Calculated properties

With r2SCAN, we obtain for Zn₉Rh₂Sr in I4₁/amd a net magnetic moment of 0.00 μB per atom.
With r2SCAN, we obtain for Pd₁₅TiB₈ in Cm a net magnetic moment of 0.00 μB per atom.